With DFT-r2SCAN, we obtain for InBaF5 (No. 15) an energy separation ΔE to the next valence band of 0.04 eV.
With DFT-r2SCAN, we obtain for BeNa2F4 (No. 14) an energy separation ΔE to the next valence band of 0.00 eV.
With r2SCAN+rVV10, we obtain for GeHF5 (No. 9) an energy separation ΔE to the next valence band of 0.22 eV.
Calculations on BaSrDyNbO6 (P-1) with DFT-r2SCAN yield an energy separation ΔE to the next valence band of 0.00 eV.
With DFT-r2SCAN, we obtain for TaInO4 (No. 60) an energy separation ΔE to the next valence band of 0.00 eV.
With DFT-r2SCAN, we obtain for ZrPb3F10 (No. 63) an energy separation ΔE to the next valence band of 0.00 eV.
With DFT-r2SCAN, we obtain for ScYSe3 (No. 63) an energy separation ΔE to the next valence band of 0.28 eV.
Calculations on Be3K4O5 (No. 15) with DFT-r2SCAN yield an energy separation ΔE to the next valence band of 0.00 eV.